Ag2HgSiSeTe3 (Cm), (010) surface, 8.8 Å film / HISS (remark: doubtful: it includes the strain energy of another functional's geometry) / specific surface energy: 0.29 J/m^2
AlB2-type CrB2(11-20), 7.4 Å thin film / PBEsol / net spin moment: 0.12 Bohr magnetons per atom
Lu2S2Te (Immm) / rev-vdW-DF2 / lowest Γ-point phonon frequency excluding acoustic modes (imaginary reported as negative): -84.04 cm-1
Ru2Ni3Al5 intermetallic (Cmmm), (100) slab, 6.1 Å thin film / r2SCAN+rVV10 (remark: doubtful: it includes the strain energy of another functional's geometry) / specific surface energy: 2.43 J/m^2
SmPt2Ge2 (P4/nmm) / HSE06 / net spin moment: 1.14 Bohr magnetons per atom
calcium silver fluoride (Ca3Ag2F8) (P2/m) / SevenNet-0 (machine-learned potential) / lowest Γ-point phonon frequency excluding acoustic modes (imaginary reported as negative): 27.80 cm-1
PbO2 (Pnnm), S substituting for O, 1 in 16 / SevenNet-0 (machine-learned potential) / substitution energy E_sub: 2.08 eV
Mn3Sn (P63/mmc), As substituting for Sn, 1 in 6 / TM / DOS within ~0.4 eV of E_F: 0.835 states/eV per atom / spin polarization ratio near the Fermi energy: 11.71 % / total spin magnetic moment of the cell: 30.08 μB / largest single-site spin moment (m_max): 1.804 μB
CoAl2 intermetallic (Fm-3m) / SCAN / DOS within ~0.4 eV of E_F: 0.565 states/eV per atom
barium magnesium lanthanum selenide (Ba3MgLa3Se8) (R-3m) / HSE06 / DOS within ~0.4 eV of E_F: 0.225 states/eV per atom
PdAu2Al6 intermetallic (Immm), (100) slab, 6.3 Å thin film / r2SCAN / specific surface energy: 1.35 J/m^2
TiSbSe4, two-dimensional (2D) nanosheet / HSE06 / DOS within ~0.4 eV of E_F: 0.262 states/eV per atom
yttrium copper phosphide (YCuP), slab cut parallel to the (11-20) plane, film thickness ~8 Å, plane indexed on the ordered lattice, Au replacing the outermost Cu atoms / TASK / computed bandgap energy: 0.00 eV
lanthanum niobium oxide (LaNb2O6) (C2/m) / TM / DOS within ~0.2 eV of E_F: 0.100 states/eV per atom
CaO3 (Aea2) / MACE-MPA-0 (machine-learned potential) / lowest Γ-point phonon frequency excluding acoustic modes (imaginary reported as negative): 124.5 cm-1
Fe2Ni3Cu intermetallic (P4/mmm), (110) slab, 3.5 Å thin film / PBEsol+SOC (remark: doubtful: it includes the strain energy of another functional's geometry) / specific surface energy: 2.55 J/m^2